{"compound": "monoclinic Cs4RhO4", "space_group": "C2/m, #12", "method": "HLE17", "largest on-site spin moment [μB]": 1.571}
{"compound": "monoclinic CuIrRu8Ni6", "space_group": "C2/m, #12", "method": "r2SCAN", "ρ_calc [g/cm³]": 11.78, "mean distance to the closest neighbouring atom [Å]": 2.571, "unit-cell parameter a [Å]": 9.019, "cell parameter along the b axis [Å]": 5.225, "lattice constant c [Å]": 9.031, "β (conventional cell) [deg]": 110.2}